Simulation summary

Formula; Symmetry; Theory; Calculated band-gap energy [eV]
orthorhombic Ge4TeSe3; Pmn21; HSE; 0.87
Cs2O2; Immm; G0W0 with spin-orbit coupling; 3.95